{"formula": "TaNbP2", "sg": "Pmma", "xc": "SevenNet-l3i5 (machine-learned potential)", "cell volume per atom [Å3/atom]": 16}
{"formula": "Mg2H2SnO5", "sg": "Imm2", "xc": "PBEsol", "computed energy band gap [eV]": 2.3}
{"formula": "CuZn4O5", "sg": "R3m", "xc": "BLYP", "remark": "doubtful: it includes the strain energy of another functional's geometry", "heat of formation [eV atom⁻¹]": -1.4}
{"formula": "B2 cesium bromide", "xc": "PBE", "bulk modulus [GPa]": 18, "expt.": "bulk modulus 15.9 GPa (single crystal, 293 K, from single-crystal elastic constants)"}